Cl substituting for S in free-standing monolayer 2H-MoS2 | r²SCAN+rVV10 (remark: not checked against measurements) | formation energy in the neutral charge state with gas-phase Cl2 and α-S as references 1.00 eV